Formula	Symmetry	Case	Method	Remark	Isotropic hyperfine coupling A_iso of the ⁷³Ge nucleus [MHz]	Uniaxial part (A∥ − A_iso)/2 of the Ge-73 hyperfine tensor [MHz]
α-germanium	-	complex of substitutional C and a lattice vacancy, at the measured lattice, charge -3, spin 1/2, about Cs symmetry, nucleus: Ge with 3 Ge at 2.50 to 2.51 Å, 4.12 Å from the atom with the most spin, mean of 2 alike	PBEsol on HSE06 geometries	the isotropic part lacks core polarization	-11.4	-0.61
alpha-quartz GeO2	P3121	F on O's site next to a vacancy of Ge, charge 0, spin 1/2, about C1 symmetry, nucleus: Ge with 4 O at 1.73 to 1.74 Å, 4.39 Å from the atom with the most spin	DD-PBE0 on HSE06 geometries	the isotropic part lacks core polarization	0.78	-0.01